Computed values

Crystal	System	Functional	Result
gaseous SiEt(OMe)3	name: ethyltrimethoxysilane	ωB97X-D3(BJ)	r(Si-C) (center to ligand) 1.854 Å; r(Si-O) (center to ligand) 1.637 Å; min ∠C-Si-O 107 °; largest C–Si–O bond angle 113 °; smallest O–Si–O bond angle 106 °; largest angle subtended at Si by two O atoms 111 °
second intermediate in the aqueous cleavage of the Si-C bond of Si(CH2SiH3)2(OH)-CH2SiH3 (a cluster model of SiC or SiCO) by HF	3 further explicit waters, etchant at 1 mol/L, dissociative path; at this point: with the bond broken and nothing in its place	B3LYP-D4/C-PCM	length of the Si–C bond to the leaving group 3.944 Å